{"formula": "the aqueous conversion of [Ag(NH2OH)(H2O)3]⁺ (roughly seesaw, singlet, ligand bound by 1 amine N, protonated at O on N) to [Ag(NH2OH)(H2O)2]⁺ (T-shaped, singlet, ligand bound by 1 amine N, protonated at O on N)", "case": "balanced by liquid water; ligand, in any protonation state: hydroxylamine", "xc": "LC-ωPBE-D3(BJ)/SMD//B3LYP-D4 with no outer waters", "remark": "not checked against measurements", "standard Gibbs energy change at 25 °C [kJ mol⁻¹]": -4.2}
{"formula": "stepped Si(001)-2x1:H surface, SB steps, no rebonding at the edge", "case": "reaction SiCl4(g) + H* → SiCl3* + HCl(g) (exchange with a surface group; the two bonds swap partners) at a surface Si atom at a step's edge, cell cross-section 4.73 nm² parallel to the surface", "xc": "transition-state theory on ωB97M-V//r2SCAN+rVV10 with a CCSD(T) cluster correction", "remark": "not checked against measurements", "log₁₀ of the rate of crossing the barrier from the gas, per free site, in s⁻¹, at p = 1 Torr and T = 400 °C": -16.6, "log₁₀ of the rate of crossing the barrier from the gas, per free site, in s⁻¹, at p = 1 Torr and T = 600 °C": -12.2, "log₁₀ of the rate of crossing the barrier from the gas, per free site, in s⁻¹, at p = 1 Torr and T = 800 °C": -9.4, "log₁₀ of the rate of crossing the barrier from the gas, per free site, in s⁻¹, at p = 1 Torr and T = 1000 °C": -7.5, "log10 of the surface reaction rate constant in s⁻¹, starting from the adsorbed state, at 400 °C": -8.1, "log10 of the surface reaction rate constant in s⁻¹, starting from the adsorbed state, at 600 °C": -3.4}
{"formula": "uncovered Ru(0001) compared with a SiOCH surrogate, methylated amorphous SiO2 carrying 2.8 Si-bound CH3 and 1.4 OH per nm²", "case": "initial uptake of bis(ethylcyclopentadienyl)ruthenium after the inhibitor 2,2,6,6-tetramethyl-3,5-heptanedione (enol) (100 Pa; a layer with a one-molecule gap in each cell wherever it stays), gas-phase precursor at a pressure of 10 Pa", "xc": "transition-state theory on rev-vdW-DF2//r2SCAN+rVV10 (no better than guessing on published processes)", "remark": "this method missed its lab check on sticking probabilities; first steps on ideal surfaces, not a film's selectivity; one patch of a glass that a learned potential made; the slab may have a lower form; this approach missed its lab check on selectivity; uptake on Ru(0001) is rough; uptake on SiOCH may be too high", "orders of magnitude by which uptake on Ru(0001) is faster than on SiOCH at 250 °C": 16.0, "orders of magnitude by which uptake on Ru(0001) is faster than on SiOCH at 350 °C": 12.7}
{"formula": "monoclinic HfO2", "sg": "P21/c", "case": "pair made of fluorine incorporated on the oxygen sublattice and carbon incorporated on the oxygen sublattice, charge +2, spin 1/2, on the O site with 3 Hf at a mean 2.08 Å and the O site with 3 Hf at a mean 2.08 Å, about C1 symmetry, nucleus: Hf with 7 O at 2.03 to 2.23 Å, 3.14 Å from the atom with the most spin", "xc": "PBEsol on HSE06 geometries", "remark": "the isotropic part lacks core polarization", "isotropic hyperfine coupling constant of ¹⁷⁷Hf [MHz]": 32.1, "dipolar ¹⁷⁷Hf hyperfine coupling constant T (A∥ = a_iso + 2T) [MHz]": 2.35}